amorphous Y2O3, reaction Y-O + HBr → Y-Br + H-O of one molecule with one Y-O bond, at one 2.28 Å bond picked for a low transition state and for a low product, with the attacked Y bonded to 5 O, and the leaving O to 4 Y at angles of 92°, 92° and 132° to the bond, in the product
functional: r2SCAN+rVV10
remark: a learned potential made the glass; other bonds change too; the molecule falls apart with no barrier; the attacked bond doesn't fully break
partial charge of the attacked yttrium from Bader analysis: 2.17 e
AIM charge on the departing oxygen atom: -1.43 e
Bader effective charge of the Br atom originating from the molecule: -0.79 e
Bader charge q(H) of the transferred atom: 0.61 e

a-Y2Si2O7, reaction Y-O + NH3 → Y-NH2 + H-O of one molecule with one Y-O bond, at a typical 2.3 Å Y–O bond (attacked Y with CN = 7 to O, leaving O bound to 4 Y, angles 98°, 105° and 125° to the bond), final state
functional: r2SCAN+rVV10
remark: a learned potential made the glass; other bonds change too; the attacked bond doesn't fully break
partial charge of the attacked yttrium from Bader analysis: 2.17 e
AIM charge on the departing oxygen atom: -1.39 e
Bader effective charge of the N atom originating from the molecule: -1.43 e
Bader charge q(H) of the transferred atom: 0.62 e